1. As5 Ga4 In1 [Imm2]: DFT (PBE) (remark: doubtful) GH 36.11 GPa, modulus of elasticity (Hill average) 89.62 GPa, Voigt-Reuss-Hill Poisson ratio ν_VRH 0.241, HV (empirical estimate) 5.452 GPa, longitudinal wave velocity of the polycrystalline aggregate 4.540 km/s, speed of sound (shear waves, polycrystal) 2.652 km/s
2. Al5 As2 P3 [R3m]: MACE-MPA-0 (machine-learned potential) GH 40.24 GPa, modulus of elasticity (Hill average) 105.3 GPa, C11 154.9 GPa, C12 64.67 GPa, C13 55.45 GPa, C33 166.4 GPa